(101̄0) beta′-Mg₉Si₅ surface, terminated by 2 Mg over Mg₃Si₃
functional: DFT-r2SCAN
γ_surf: 1.10 J/m^2

(001) FeAl₆ surface [Cmcm], terminated by a half-occupied layer of Al over Al
functional: DFT-r2SCAN
γ_surf: 1.43 J/m^2

Y6As3PSe2 [C2/m], (100) surface, ending in Y2AsSe over Y2AsP
functional: DFT-r2SCAN
γ_surf: 0.60 J/m^2

(111̄) Cs₃NpO₄(OH)₂·3H₂O surface [C2/c], terminated by 2 H over O (out of CsO₂), H, 2 Cs, CsO (out of CsO₂), O, OH, O₃H, H, H and H
functional: DFT-r2SCAN
γ_surf: 0.24 J/m^2

(110) Y₂Pt₂In surface [P4/mbm], terminated by a half-occupied layer of In over Y
functional: DFT-r2SCAN
γ_surf: 1.35 J/m^2

(101̄1) YRh₅ surface [P6/mmm], terminated by a half-occupied layer of Rh over Rh and YRh₂
functional: DFT-r2SCAN
γ_surf: 1.99 J/m^2

(001) SrAuIn surface [Pnma], terminated by In over Au
functional: DFT-r2SCAN
γ_surf: 0.85 J/m^2

Eu2PdH4 [Pnma], (100) surface, ending in half a plane of Eu2H2 over Eu, 3 H, Pd, Pd, 3 H, Eu and Eu2H2
functional: DFT-r2SCAN
remark: The ionisation energy lies outside the usual range, so it may be wrong
γ_surf: 0.81 J/m^2

(0001) trigonal V₆C₅ surface, terminated by a half-occupied layer of C over 3 V
functional: DFT-r2SCAN
γ_surf: 3.50 J/m^2

(001) TiTa₂C₃ surface [Immm], terminated by a half-occupied layer of TiC over TaC
functional: DFT-r2SCAN
γ_surf: 2.67 J/m^2

(110) Ba₃CoRu₂O₉ surface [Cmcm], terminated by a half-occupied layer of Ba₂Co₂ over O
functional: r2SCAN+U
γ_surf: 0.92 J/m^2

Zr5GaSn3 [P63/mcm], (10-11) surface, ending in half a plane of Zr2Ga over Sn
functional: DFT-r2SCAN
γ_surf: 1.74 J/m^2

(112) U₄Al₇Si₅ surface [I4/mmm], terminated by U₄Al₇Si₅ over U₄Al₇Si₅
functional: DFT-r2SCAN
γ_surf: 1.40 J/m^2

ZrTe5 [Cmcm], (021) surface, ending in half a plane of Te over half a plane of Te and Te
functional: r2SCAN+rVV10
γ_surf: 0.26 J/m^2

LuNiO3 [P21/c], (111) surface, ending in 3 O over O
functional: DFT-r2SCAN
γ_surf: 1.56 J/m^2

Fe₂O₂(TeO₃) [P2₁/c], (101̄)-oriented surface, terminated by O over O and Fe
functional: r2SCAN+U
γ_surf: 0.98 J/m^2